Simulation summary

ordered Sn0.5Si0.5O2 (P2)
functional: revTPSS
remark: doubtful: it includes the strain energy of another functional's geometry
formation energy: -2.05 eV per atom